Simulation summary

* La4GeI5 (C2/m), (001) surface: r²SCAN+rVV10 γ_surf 0.27 J/m²
* Fe4N (I4/mmm, #139), (112) surface plane: r2SCAN γ_surf 2.20 J/m²
* P2O5 (P4_122, #91), (110) surface plane: r2SCAN γ_surf 0.36 J/m²
* GeSeS (Cc, #9), (110) surface plane: r2SCAN γ_surf 0.17 J/m²
* Au2InAlTe4 (I-4, #82), (101) surface plane: r2SCAN (remark: perhaps lowered by a distortion) γ_surf 0.20 J/m²
* Ca2OBr2 (P2_1/c, #14), (100) surface plane: r2SCAN γ_surf 0.24 J/m²
* HgGaAlGeAs4 (P222, #16), (210) surface plane: r2SCAN γ_surf 0.64 J/m²
* ScAl3Se6 (P-31c, #163), (3-1-21) surface plane: r2SCAN γ_surf 0.36 J/m²
* Ca3Sc4O8 (Cmcm, #63), (001) surface plane: r2SCAN γ_surf 1.06 J/m²
* AgZn3 (P63/mmc), (0001) surface: r2SCAN γ_surf 0.88 J/m²
* YSiBr5 (P2_1/m, #11), (10-4) surface plane: r2SCAN γ_surf 0.03 J/m²
* ordered LiIn0.5Al0.5 (R-3m, #166), (0001) surface plane: r2SCAN γ_surf 0.62 J/m²